DFT results

tetragonal germania, V(O)–V(O) pair | hybrid DFT (HSE06) (remark: v_O–v_O(+4) may not be converged) | Eb (isolated defects minus complex) for Fermi energy at the valence band edge: -0.57 eV
2H-WSe2 (space group P63/mmc), P on Se's site next to Ta on W's site | hybrid DFT (HSE06) | Eb (isolated defects minus complex) for P(Se) (q = 0) + Ta(W) (q = -1) + h⁺ → (P(Se)-Ta(W)) (q = 0): 0.03 eV | Eb (isolated defects minus complex) for P(Se) (q = 0) + Ta(W) (q = -1) → (P(Se)-Ta(W)) (q = -1): -0.16 eV | Eb (isolated defects minus complex) for P(Se) (q = -1) + Ta(W) (q = -1) → (P(Se)-Ta(W)) (q = -2): -0.65 eV
ferroelectric orthorhombic hafnia, Zr(Hf)–H(i) pair | PBE0 | Eb (isolated defects minus complex) for Zr(Hf) (q = 0) + H(i) (q = +1) → (Zr(Hf)-H(i)) (q = +1): 0.01 eV | Eb (isolated defects minus complex) for Zr(Hf) (q = 0) + H(i) (q = -1) → (Zr(Hf)-H(i)) (q = -1): 0.06 eV
monoclinic gallium(III) oxide, Al(Ga)–Zn(Ga) pair | hybrid DFT (HSE06) | Eb (isolated defects minus complex) for Fermi level at the host's own trapped hole's level: 0.03 eV | Eb (isolated defects minus complex) for Fermi energy at mid-gap: 0.03 eV | Eb (isolated defects minus complex) for Fermi energy at the conduction band edge: 0.03 eV | Eb (isolated defects minus complex) for neutral pair from neutral constituents: 0.01 eV
low quartz (silica), V(Si)–H(i) pair | PBE0 (remark: v_Si–H_i(-1) may not be converged; the host may rearrange around v_Si(-2)) | Eb (isolated defects minus complex) for V(Si) (q = -2) + H(i) (q = +1) → (V(Si)-H(i)) (q = -1): 4.63 eV
4H-SiC (space group P63mc), Ge on Si's site next to Si on C's site | hybrid DFT (HSE06) (remark: Ge_Si–Si_C(+1) can rearrange into a lower defect) | Eb (isolated defects minus complex) for Ge(Si) (q = 0) + Si(C) (q = +1) → (Ge(Si)-Si(C)) (q = +1): 0.10 eV
zinc-blende GaAs (space group F-43m), Te on As's site next to a vacancy of As | DFT (r2SCAN) (remark: the host may rearrange around Te_As–v_As(0); Te_As–v_As can rearrange into a lower defect; v_As can rearrange into a lower defect) | Eb (isolated defects minus complex) for Te(As) (q = +1) + V(As) (q = -1) → (Te(As)-V(As)) (q = 0): 0.63 eV
2H-MoS2 (space group P63/mmc), Cl on S's site next to a vacancy of Mo | hybrid DFT (HSE06) (remark: Cl_S–v_Mo(-3) may not be converged; v_Mo(-3) may not be converged) | Eb (isolated defects minus complex) for Fermi energy at the conduction band edge: 2.14 eV